Computed values

compound & space group & case & functional & remark & result \\
\hline
Ga$_4$LuTi$_2$ & No. 139 & under uniaxial strain of +2.4% in the [001] direction & LDA & - & calculated band gap 0.0 eV \\
Cl$_6$K$_3$Sc & No. 148 & under uniaxial strain of +1.6% in the [0001] direction & PBEsol & - & energy relative to the unstrained cell 0.403 meV/atom; uniaxial stress, positive in tension 0.270 GPa \\
GaNb & No. 63 & - & LDA & - & density of states within about 0.2 eV of the Fermi level 0.264 states/eV per atom; mean Fermi velocity 4.565 10⁵ m/s \\
Al$_4$Sb$_5$Sc & No. 82 & - & PBEsol & - & bulk modulus 51 GPa \\
F$_4$Fe & No. 65 & under uniaxial strain of +1.5% in the [100] direction & r2SCAN+rVV10 & not the ground state & highest zone-centre vibration of the computed cell 793.5 cm⁻¹; largest spin moment on one atom 3.190 μB; energy relative to the unstrained cell 0.024 meV/atom; uniaxial stress, positive in tension -0.006 GPa \\
GaIr$_3$ & No. 123 & - & PBEsol & - & lowest optical phonon at the zone centre (negative if imaginary) 88.85 cm⁻¹; resistivity from phonons at 300 K (in the basal plane) 12.84 μΩ cm; resistivity from phonons at 300 K (along c) 19.13 μΩ cm; electron-phonon coupling constant λ 0.513; electrons' mean free path at 300 K 5.594 nm \\
TiGe3 & I4/mmm & - & LDA & - & lowest optical phonon at the zone centre (negative if imaginary) 44.13 cm⁻¹ \\
AuSbSr$_2$ & No. 38 & - & PET-OMat-S (machine-learned potential) & - & bulk modulus 35 GPa \\